Task: estimate the r²SCAN result for W2TaZrC4 (C2/m).
Answer: shortest distance from Ta to its first shell of neighbours 2.202 Å and longest distance from Ta to its first shell of neighbours 2.283 Å

Q: What does HSE give for tetragonal InAgS2 (+1.5% biaxial strain in the (001) plane)?
A: The calculated band gap is 1.54 eV.
In the lab, unstrained InAgS2 (chalcopyrite, I-42d) shows a band gap of 1.9 eV (direct, at unspecified low temperature, electroreflectance).

Q: What does r²SCAN give for Al2CoDy (Cmcm) (remark: doubtful: it includes the strain energy of another functional's geometry)?
A: The energy of formation is -0.47 eV/atom.

Task: estimate the r²SCAN result for Cr3Si-type PtV3 (at 4.5 GPa).
Answer: density of states within about 0.2 eV of the Fermi level 1.350 states/eV per atom